{"compound": "ZrIr2Au", "space_group": "P4/mmm", "method": "LDA", "density of states within about 0.2 eV of the Fermi level [states/eV per atom]": 0.714, "mean Fermi velocity [10⁵ m/s]": 3.571}
{"compound": "cubic FeCoAs", "space_group": "F-43m", "method": "RPA@PBEsol", "remark": "doubtful: it includes the strain energy of another functional's geometry", "energy of formation [eV/atom]": 0.1}